[r²SCAN+rVV10 on r²SCAN geometries] Rh [Fm-3m], cleavage through a sheet of Cd on Rh sites in the (111) plane, 4.0 Cd per nm² or 1 per 4 primitive cells of the plane, neutral cell, cut between atomic planes 2.19 Å apart (remark: not checked against measurements; r2SCAN probably overstates the clean faces' magnetism): change in the work of rigid separation from the pure host value, per cadmium atom = -0.85 eV, maximum traction under rigid separation (estimated at the r2SCAN peak-traction opening) = 32.8 GPa, relative change in peak traction compared with the pure crystal, estimated at the r2SCAN peak opening = -11.6 %
[r²SCAN+rVV10 on r²SCAN geometries] Mo [#229], (100) cleavage with Cd replacing Mo atoms at the fracture plane, 2.52 Cd atoms/nm² (1 per 4 primitive surface cells), charge-neutral supercell, cleaved between atomic layers 1.58 Å apart (remark: not checked against measurements; r2SCAN probably overstates the clean faces' magnetism): change in the work of rigid separation from the pure host value, per cadmium atom = -3.02 eV, maximum traction under rigid separation (estimated at the r2SCAN peak-traction opening) = 38.5 GPa, relative change in peak traction compared with the pure crystal, estimated at the r2SCAN peak opening = -13.6 %